Computed values

At the PBEsol + Boltzmann transport with a constant relaxation time level, Heusler Cu$_{2}$HfAl (r²SCAN geometry) (remark: the same calculation in r2SCAN missed its lab check on Hall coefficients for a constant mean free path) shows a low-field ordinary Hall constant at 295 K (positive if hole-like) of -2.25 ×10⁻¹⁰ m³/C. At the PBEsol + Boltzmann transport with electron-phonon scattering level, rocksalt ScP (Fm-3m, No. 225) (remark: the same calculation in r2SCAN missed its lab check on Hall coefficients for a constant mean free path; the functionals disagree on the Hall coefficient's sign) shows a low-field ordinary Hall constant at 295 K (positive if hole-like) of 0.873 ×10⁻¹⁰ m³/C and a phonon-limited μ$_{H}$(295 K) of 7.3 cm2/V·s.